Computed values

reaction Rh(C2H4)2(Cp)* → Rh(cyclo[CCHCHCHCH])(C2H4)2* + H* on Rh(111) precovered with 5.1 H per nm², 1.57 nm² cell by harmonic transition-state theory on RPBE//rev-vdW-DF2 (remark: any barrier to entering the layer is left out; may be too fast, as any rise to the separated fragments isn't counted) => log10 of the reaction probability per collision from the gas (300 °C, if the layer doesn't block it) -11.2